r2SCAN+rVV10 run on amorphous HfO₂ with 6.7 OH per nm², carrying the product of O-H* + MoO₂Br₂ → O-MoO₂Br* + HBr, H2 adsorbed, 1.19 nm² surface unit cell (remark: one patch of a glass that a learned potential made) finished: d_min(H_molecule–Hf_surface) = 2.93 angstrom, net Bader charge of the adsorbed molecule = 0.00 e